crystal & space group & system & method & remark & result \\
\hline
a-In-Zn-O (cation ratio In:Zn = 1:2) & - & O atom (bonded to 2 In and 2 Zn at 1.98 to 2.23 Å), defect-free, quenched sample 6 & r2SCAN meta-GGA & such values missed their lab check; a learned potential made the glass & NQCC C_Q for ¹⁷O 4.43 MHz; asymmetry η_Q of the quadrupole coupling tensor 0.31 \\
SiHCl3 adsorbed on Si-terminated CoSi2(111) precovered with 2.7 Me-amd per nm² & - & 1.49 nm² cell, Me-amd: N,N'-dimethylacetamidinate & RPBE//rev-vdW-DF2 & the same calculation in rev-vdW-DF2 missed its lab check on clean surfaces; the layer has a lower arrangement that the search missed & E_ads (negative if bound) 0.43 eV \\
Ge-I & - & Hg on a lattice site, at the measured lattice, charge 0, spin 1, about C3v symmetry, nucleus: Ge with 4 Ge at 2.45 Å, 6.19 Å from the atom with the most spin, mean of 6 alike & HSE06 hybrid DFT & the ground state is unsure; probably depends on the cell's size; sensitive to the k-mesh; the isotropic part lacks core polarization & principal HFCC A(⁷³Ge), smallest in magnitude -0.64 MHz; intermediate-magnitude principal value of the ⁷³Ge hyperfine tensor -0.76 MHz; principal ⁷³Ge HFCC of greatest magnitude -4.07 MHz \\
amorphous In-Ga oxide (In:Ga = 1:1) & - & O atom (neighbours Ga at 1.88 Å (which has 4 O), In at 2.10 Å (6 O), In at 2.13 Å (4 O); 3.15 Å from the defect) at an O vacancy holding one H (charge -1; as H on metal; the missing O was bonded to 2 In and 2 Ga; nearest metals Ga at 2.3 Å, In at 2.3 Å, Ga at 2.5 Å, In at 2.7 Å and Ga at 2.8 Å) & LAK on r²SCAN geometries & such values missed their lab check; a learned potential made the glass; it may ionize in a larger cell; metals trap two of the electrons, and in HSE06 such forms are almost never as stable as charge +1 & NQCC C_Q for ¹⁷O 3.97 MHz; asymmetry η_Q of the quadrupole coupling tensor 0.60 \\
Ca-substituted Pbca Hf0.5Zr0.5O2 (antipolar orthorhombic), Ca/(all cations) = 6.25%, compensating O vacancy site fraction = 3.12% & - & clamped to the polar phase's (001) plane at +2% biaxial strain, in its own lowest orientation, one quasi-random Hf15Zr15Ca2O62 cell & r²SCAN+rVV10 & - & effective coordination number of oxygen 3.4; mean bond distance of O to its bonded neighbours 2.147 angstrom \\
MgO & Fm-3m & Rh on Mg's site, net spin 0 μB at charge +1 and 1 μB at charge 0 & HISS & such values missed their lab check & emission bandwidth at 0 K for electron capture by a center of charge +1 0.88 eV; FWHM at 0 K of the luminescence from hole capture by a centre of charge 0 0.78 eV \\
Si–H bond scission by F⁻(aq) in the silicon model cluster SiH(SiH3)2–H & - & no further explicit waters, etchant at 1 mol/L, associative path & PBE0-D3(BJ)/SMD//B3LYP-D4 & this method missed its lab check; rough, as its top isn't a saddle; with so few waters the barrier may be far off & ΔG‡ at 25 °C (maximum rise in G from the reactants or any prior minimum) 96.0 kJ mol⁻¹; log10 of the pseudo-first-order Eyring rate constant per bond in s⁻¹ at 25 °C and 1 mol/L etchant -4.0 \\
a CuInP2S6-type monolayer of CuInP2Se6 & - & at +2% biaxial strain, relaxed from a polar start, dipole pointing up & GGA-PBEsol & not checked against measurements & lattice constant a 6.494 angstrom; thickness d (outermost atomic plane to outermost atomic plane) 3.46 angstrom; 2D electric polarization along the upward surface normal 2.81 pC/m; electrostatic potential offset of the upper vacuum from the lower vacuum 0.318 V; mean in-plane 2D stress, tensile stress counted positive 1.43 N/m \\
Ti(NMe2)4 adsorbed on chlorinated rutile TiO2(110), with 2.6 terminal Cl and 2.6 bridging Cl per nm² & - & coverage 0.87 per nm², intact & r²SCAN+rVV10 & the gap nearly closes, so it's sensitive to the cell and method & net QTAIM charge of the adsorbate 0.42 e; vacuum level shift upon adsorption -1.70 eV; adsorbate magnetic moment, Hirshfeld spin analysis, magnitude 0.37 μB \\
attack of H3PO4(aq) that breaks the Si–N bond of Si(NH2)2(OH)-NHSiH3 (a cluster representing silicon nitride) & - & 6 further explicit waters, etchant at 1 mol/L, associative path & ωB97M-V/SMD//B3LYP-D4 & this method missed its lab check & Gibbs free energy of the reactant complex relative to the separated reactants at 25 °C -14.5 kJ mol⁻¹; G_rel of the 1st TS (forming Si–O bond, 25 °C, zero at separated reactants) 13.8 kJ mol⁻¹; ΔG(INT1, adduct) at 25 °C relative to separated reactants -22.8 kJ mol⁻¹; Gibbs free energy change from the isolated reactants to the second transition state (involving 2 H transfers) at 25 °C -9.9 kJ mol⁻¹; Gibbs energy ΔG of the 2nd intermediate (addition complex) relative to the infinitely separated reactants at 25 °C -56.4 kJ mol⁻¹; Gibbs free energy of TS3 (Si-O bond formation) relative to the separated reactants at 25 °C -15.7 kJ mol⁻¹ \\
α-quartz SiO2 & P3221 & Al on Si's site next to interstitial Na, charge +1, spin 1/2, about C1 symmetry, nucleus: O with 2 Si at 1.60 to 1.63 Å, 2.57 Å from the atom with the most spin & HSE06 hybrid DFT & HSE06, which gave the structure, may spread the hole too far & a_iso(¹⁷O) -10.7 MHz; anisotropic part b of the ¹⁷O hyperfine interaction (A∥ = a_iso + 2b) -11.0 MHz; C_Q(¹⁷O) -5.11 MHz; asymmetry of the EFG tensor 0.21; atomic spin population (Voronoi partitioning) 0.060 electrons; spin-up minus spin-down s occupation in the atom's PAW sphere 0.002 electrons \\
HBr adsorbed on the clean Nb(110) surface & - & coverage 0.81 per nm², reacted: split into Br (on Nb) and H (on Nb), 1 Br-H bond opened & vdW-DF2 & the same calculation in r2SCAN+rVV10 missed its lab check; other products may be lower & ΔE_ads, reactive, from the gas phase (exothermic < 0) -3.26 eV \\